Computed values

According to DD-r2SCANH with spin-orbit coupling, Sn4SF6 [R3] has an excess of the least direct gap over the band gap by DD-r2SCANH of 0.22 eV.
According to DD-r2SCANH with spin-orbit coupling, BaS3 [P-421m] has an excess of the least direct gap over the band gap by DD-r2SCANH of 0.01 eV.
At the DD-r2SCANH with spin-orbit coupling level, orthorhombic BaMgF4 [Cmc2_1] shows an excess of the least direct gap over the band gap by DD-r2SCANH of 0.01 eV.
At the DD-r2SCANH with spin-orbit coupling level, rhombohedral BiAl(BO3)2 [R-3] shows an excess of the least direct gap over the band gap by DD-r2SCANH of 0.15 eV.
At the DD-r2SCANH with spin-orbit coupling level, trigonal Cs2PoF6 [P31c] shows an excess of the least direct gap over the band gap by DD-r2SCANH of 0.00 eV.
At the DD-r2SCANH with spin-orbit coupling level, RbClO4 [Pnma] shows an excess of the least direct gap over the band gap by DD-r2SCANH of 0.02 eV.
At the DD-r2SCANH level, orthorhombic Ca3SiH2 [Pnma] shows an excess of the least direct gap over the band gap by DD-r2SCANH of 0.00 eV.
According to DD-r2SCANH with spin-orbit coupling, tetragonal Cu2CdHfTe4 [P-42m] has an excess of the least direct gap over the band gap by DD-r2SCANH of 0.03 eV.